With r2SCAN, we obtain for a sheet of VTeSe4 a conduction band minimum below the vacuum level of 5.1 eV.
Calculations on WTi2B2 in No. 127 with r2SCAN yield a lattice constant a of 6.017 Å, a lattice constant c of 3.175 Å, a crystallographic density D_x of 8.704 g/cm3, an average distance from each atom to its closest neighbor of 2.178 Å and a shortest interatomic distance d_min of 1.824 Å.
Calculations on Sn6Te4Se in No. 5 with PBEsol yield a V/N of 29 A^3/atom.
Calculations on BiSO3F in No. 11 with LDA (remark: doubtful: it includes the strain energy of another functional's geometry) yield a ΔH_f of -1.7 eV per atom.
Calculations on a neutral Cr vacancy in KFeCr2O8 in C2/m (36-atom cell) with r2SCAN (remark: not the ground state; doubtful) yield a net spin magnetic moment per cell of 15 Bohr magnetons.
With MACE-MPA-0 (machine-learned potential), we obtain for a neutral Cu-on-In antisite in Cu2In in Cmcm (36-atom cell, Cu-rich) an E_f of 0.2 eV.
With LDA, we obtain for LaCO in No. 12 a theoretical widest DOS gap near the Fermi level E_F of 3.021 eV and a theoretical energy gap between occupied and unoccupied states of 3.021 eV.
Calculations on a neutral Te vacancy (next to 1 Mo and 2 Ta) in TaMo3Se6Te2 in Cm (24-atom cell, from the pure elements) with PET-MAD-S 1.6 (machine-learned potential) (remark: doubtful: it includes the strain energy of another functional's geometry) yield an E_f of 2.4 eV.
Calculations on Au_Pb (site 1 of 2) in NbZrPb2O6 in No. 160 (on 1 of 8 sublattice sites) with r2SCAN yield a lattice constant a of 5.830 Å, a lattice constant c of 14.20 Å, an avg. dopant–NN distance (3 neighbors) of 2.853 Å and a change in cell volume per atom of -1.079 %.
With r²SCAN+D3(BJ)-ATM, we obtain for AlY4Cl5(010) surface in No. 12 (t_film = 3.7 Å) a surface formation energy of 0.7 J/m^2.
Calculations on Ni2Co3Fe3 in No. 166 with r²SCAN+rVV10 (remark: doubtful: it includes the strain energy of another functional's geometry) yield a ΔH_f of 0.0 eV per atom.
Calculations on MnN in No. 87 with HISS yield a theoretical electronic band gap of 0.0 eV.